First-principles data

sodium cadmium aluminum fluoride (NaCdAlF6) (space group Pnma) | HSE06 | calculated band gap 7.1 eV
AuSb2As (space group Pmm2) | HSE06 | calculated band gap 0.0 eV
intermetallic MgIn8Ga6 (space group R-3) | r2SCAN | calculated band gap 0.0 eV
lanthanum tantalum oxide (La3TaO7) (space group P-1) | HSE06 | calculated band gap 5.2 eV; vs experiment: La3TaO7 (orthorhombic weberite, Cmcm): band gap 4.6 eV